First-principles data

Formula & Symmetry & System & Method & Remark & Result \\
\hline
Sb6S4Te5 & Cm & sheet, 2 layers & r2SCAN+D3(BJ) & doubtful & electron affinity 4.30 eV \\
Au2 In2 Sn1 & P-3m1 & - & r2SCAN+SOC & - & density of states within about 0.4 eV of the Fermi level 0.407 states/eV per atom \\